Computed values

According to transition-state theory on HSE06-D3(BJ)//r²SCAN+rVV10, the reaction O-[C3H9Si]* + ZnEt2 → O-ZnEt* + [C3H9Si]Et (ZnEt2 = diethylzinc) at a full inhibitor layer of (dimethylamino)trimethylsilane (bound by SiMe3(NMe2) + H* → SiC3H9* + C2H7N; 2.5 per nm²), less one molecule per cell, on a-HfO$_2$ slab with 6.7 surface OH per nm² (1.19 nm² periodic slab, gas held at 10 Pa) (remark: not checked against measurements; one patch of a glass that a learned potential made; with estimated vibrations) has a log10 of the rate constant from the adsorbed state in s⁻¹ at 250 °C of -8.3.

According to transition-state theory on optB88-vdW//r²SCAN+rVV10, the reaction [C5H4N]* + Ru(tmm)(CO)3 → [C5H4N]Ru(tmm)(CO)2* + CO (Ru(tmm)(CO)3 = tricarbonyl(trimethylenemethane)ruthenium) at a full inhibitor layer of pyridine (bound by pyridine → C5H4N* + ½ H2; 4.7 per nm²) on clean (110) facet of W (1.48 nm² periodic slab, gas held at 10 Pa) (remark: not checked against measurements; from a constrained structure, not a true saddle; other bonds change too; with estimated vibrations) has a log10 of the rate constant from the adsorbed state in s⁻¹ at 250 °C of -19.1.

At the transition-state theory on optB88-vdW//r²SCAN+rVV10 level, the reaction [C8H18O3P]* + Ru(tmm)(CO)3 → [C8H18O3P]Ru(tmm)(CO)2* + CO (Ru(tmm)(CO)3 = tricarbonyl(trimethylenemethane)ruthenium) at a full inhibitor layer of octylphosphonic acid (bound by OctPO3H2 → PC8H18O3* + ½ H2; 5.7 per nm²), less one molecule per cell, on clean (0001) facet of Ru (1.57 nm² periodic slab, gas held at 10 Pa) (remark: not checked against measurements; from a constrained structure, not a true saddle; the reference layer relaxed to a lower form; with estimated vibrations) shows a log10 of the rate constant from the adsorbed state in s⁻¹ at 250 °C of -32.7.

At the transition-state theory on optB88-vdW//r²SCAN+rVV10 level, the reaction SiMe2(nOct)(NMe2) → C12H28NSi* + H* (by C-H scission, with the H going to the surface's N; SiMe2(nOct)(NMe2) = (dimethylamino)dimethyl(octyl)silane) on clean TiN(100) surface (1.78 nm² periodic slab, gas held at 10 Pa) (remark: r2SCAN+rVV10 missed its lab check on sticking probabilities; crowded by its periodic images; with estimated vibrations) shows a log10 of the rate constant from the adsorbed state in s⁻¹ at 250 °C of 1.5.

At the transition-state theory on HSE06-D3(BJ)//r²SCAN+rVV10 level, the reaction O-[C3H9Si]* + HfCl4 → O-HfCl3* + [C3H9Si]Cl at a full inhibitor layer of (dimethylamino)trimethylsilane (bound by SiMe3(NMe2) + H* → SiC3H9* + C2H7N; 2.5 per nm²), less one molecule per cell, on hydroxylated α-cristobalite SiO$_2$(101) (4.9 single silanols/nm²) (1.63 nm² periodic slab, gas held at 10 Pa) (remark: not checked against measurements; with estimated vibrations) shows a log10 of the rate constant from the adsorbed state in s⁻¹ at 250 °C of -8.8.

At the transition-state theory on ωB97M-V//r²SCAN+rVV10 level, the reaction MoO2Br* + H2 → MoHOBr(OH)* on amorphous Al$_2$O$_3$ with 7.2 OH nm⁻² after the reaction O-H* + MoO$_2$Br$_2$ → O-MoO$_2$Br* + HBr (1.11 nm² periodic slab, gas held at 10 Pa) (remark: not checked against measurements; one patch of a glass that a learned potential made; the slab has a lower form; with estimated vibrations) shows a log10 of the rate constant from the adsorbed state in s⁻¹ at 250 °C of -6.6.

According to transition-state theory on rev-vdW-DF2//r²SCAN+rVV10, the reaction Ta(NtBu)(NMe2)3 → Ta(NtBu)(NMe2)2* + NMe2* (Ta(NtBu)(NMe2)3 = (tert-butylimido)tris(dimethylamido)tantalum) at a full inhibitor layer of butanethiol (bound by BuSH → C4H9S* + ½ H2; 6.1 per nm²), less one molecule per cell, on clean (111) facet of Cu (1.48 nm² periodic slab, gas held at 10 Pa) (remark: not checked against measurements; a surface atom is drawn up, over an unknown barrier; an inhibitor lifts off the surface, over an unknown barrier; an unconfirmed saddle; includes a rearrangement of the surface; the inhibitors move aside, over an unknown barrier; with estimated vibrations) has a log10 of the rate constant from the adsorbed state in s⁻¹ at 250 °C of -10.4.